a-InGaZnO4 at a low density of 5.24 g/cm³, Ga atom (neighbours O at 1.87, 1.90, 1.90, 1.94 and 1.98 Å; nearest metal Ga at 2.69 Å; 4.98 Å from the defect) at an O vacancy holding one H (charge 0; as H on metal; the missing O was bonded to 1 In, 1 Ga and 1 Zn; nearest metals Ga at 1.9 Å, Zn at 2.3 Å, In at 2.3 Å, Zn at 2.7 Å and In at 3.2 Å) | HSE06 on r2SCAN geometries (remark: a learned potential made the glass; it may ionize in a larger cell; this form is never the stable one in HSE06) | net s spin on the atom (in its PAW sphere): 0.004 electrons | net p spin on the atom (in its PAW sphere): 0.004 electrons | net d spin on the atom (in its PAW sphere): 0.001 electrons